Compound & Theory & Remark & Substitutional silicon energy relative to the most stable silicon state there [eV] & E(Si_W + V_W pair) − E(most stable Si state there) [eV] & E(Si interstitial or interstitialcy) − E(most stable Si state there) [eV] \\
\hline
Si diffusion along the Σ17 (530)[001] symmetric tilt grain boundary in bcc W & PBEsol & the same calculation in r2SCAN missed its lab check & 0.00 & 1.12 & 0.03 \\